DFT results

- Ti2NbSb in P4/mmm, #123: r2SCAN meta-GGA DOS at EF with SOC 0.70 per eV per atom
- YPSe in Pnma, #62: r2SCAN meta-GGA atomic volume 21.7 Å³/atom